gaseous BeBr, name: beryllium monobromide | r2SCAN-D4//ωB97X-D3(BJ) (remark: not checked against measurements) | vertical ionization energy: 8.71 eV | adiabatic IP: 8.62 eV | vertical first electron affinity: 0.91 eV | adiabatic electron affinity (AEA): 1.04 eV | anion vertical detachment energy: 1.23 eV
gaseous SbOBr3, name: tribromooxoantimony | ωB97M-V//ωB97X-D3(BJ) (remark: not checked against measurements) | vertical ionization energy: 10.34 eV | adiabatic IP: 9.71 eV | vertical first electron affinity: 2.15 eV | adiabatic electron affinity (AEA): 3.20 eV | anion vertical detachment energy: 4.08 eV
gaseous SiMe2(OMe), name: methoxodimethylsilicon | CCSD(T)//ωB97X-D3(BJ) (remark: not checked against measurements) | vertical ionization energy: 7.22 eV | adiabatic IP: 5.99 eV | vertical first electron affinity: 0.39 eV | adiabatic electron affinity (AEA): 1.00 eV | anion vertical detachment energy: 1.59 eV
gaseous La(SiH3)3, name: tris(silyl)lanthanum | ωB97M-V//ωB97X-D3(BJ) (remark: not checked against measurements) | vertical ionization energy: 8.19 eV | adiabatic ionization energy (rearranged cation): 5.86 eV | vertical first electron affinity: 1.43 eV | adiabatic electron affinity (AEA): 1.67 eV | anion vertical detachment energy: 1.71 eV
gaseous GaMe2(NMe2), name: (dimethylamido)dimethylgallium | B2GP-PLYP-D3(BJ)//ωB97X-D3(BJ) | vertical ionization energy: 7.91 eV
gaseous SbCl3(NH3), name: amminetrichloroantimony | r2SCAN-D4//ωB97X-D3(BJ) (remark: not checked against measurements) | vertical ionization energy: 9.42 eV | adiabatic IP: 8.93 eV | adiabatic electron affinity (anion is a weakly bound complex of fragments): 1.70 eV | E(neutral) − E(anion) at the optimised anion geometry (weakly bound fragments): 3.65 eV
gaseous V(NH2)2, name: diamidovanadium | r2SCAN-D4//ωB97X-D3(BJ) (remark: not checked against measurements) | vertical ionization energy: 7.19 eV | adiabatic IP: 6.73 eV | vertical first electron affinity: 0.13 eV
gaseous TaCl3(OH), name: trichloro(hydroxo)tantalum | B2GP-PLYP-D3(BJ)//ωB97X-D3(BJ) (remark: not checked against measurements) | vertical ionization energy: 7.33 eV | adiabatic IP: 6.59 eV | vertical first electron affinity: 0.79 eV | adiabatic electron affinity (AEA): 1.53 eV | anion vertical detachment energy: 2.43 eV
gaseous AlF3, name: aluminium trifluoride | PBE0-D3(BJ)//ωB97X-D3(BJ) | vertical ionization energy: 14.37 eV | adiabatic IP: 13.97 eV
gaseous SI2, name: sulfur diiodide | CCSD(T)//ωB97X-D3(BJ) (remark: not checked against measurements) | vertical ionization energy: 8.69 eV | vertical first electron affinity: 1.28 eV | adiabatic electron affinity (AEA): 2.16 eV | anion vertical detachment energy: 2.77 eV
gaseous ZrCl4(NCMe), name: (acetonitrile)tetrachlorozirconium | PBE0-D3(BJ)//ωB97X-D3(BJ) (remark: not checked against measurements) | vertical ionization energy: 10.33 eV | adiabatic IP: 9.44 eV | vertical first electron affinity: 0.77 eV | adiabatic electron affinity (anion is a weakly bound complex of fragments): 1.31 eV | E(neutral) − E(anion) at the optimised anion geometry (weakly bound fragments): 2.59 eV
gaseous BeO, name: beryllium monoxide | PBE0-D3(BJ)//ωB97X-D3(BJ) (remark: not checked against measurements) | vertical ionization energy: 9.92 eV | adiabatic IP: 9.71 eV | vertical first electron affinity: 2.24 eV | adiabatic electron affinity (AEA): 2.28 eV | anion vertical detachment energy: 2.32 eV